DFT results

Q: What does hybrid DFT (HSE06) give for the Cu_{Hf} defect in hafnon (HfSiO4) (charge 0, spin 3/2, about Cs symmetry, nucleus: O with 1 Si at 1.63 Å, 1 Cu at 1.98 Å and 1 Hf at 2.27 Å, 1.98 Å from the atom with the most spin) (remark: a lower, rearranged state exists; the ground state is unsure)?
A: The ¹⁷O A-tensor eigenvalue of smallest magnitude is -17.4 MHz, the ¹⁷O HFC principal value A_ii (second largest in magnitude) is -17.6 MHz, the ¹⁷O principal hyperfine coupling constant (largest in magnitude) is -38.1 MHz and the core-polarisation term of the isotropic ¹⁷O HFCC is 5.39 MHz.

Task: estimate the r2SCAN with half a core hole result for an O atom (of a hydroxyl; neighbours In at 2.19 Å (which has 6 O), In at 2.34 Å (6 O), In at 2.49 Å (6 O); H at 0.979 Å; 0.98 Å from the defect) at interstitial H (charge +1; as a hydroxyl; nearest metals In at 2.5 Å, In at 2.7 Å, In at 2.7 Å, In at 2.8 Å and In at 2.9 Å) in amorphous In-Ga oxide (In:Ga = 2:1) (remark: such values missed their lab check; a learned potential made the glass).
Answer: O K-edge XANES onset shift (same atom, with defect minus without) 2.29 eV and O K-edge XAS centroid shift vs. the same atom in the defect-free structure 1.56 eV